r²SCAN+rVV10 run on AgRuCl4 (P-1) finished: m_e* = 3.90 m0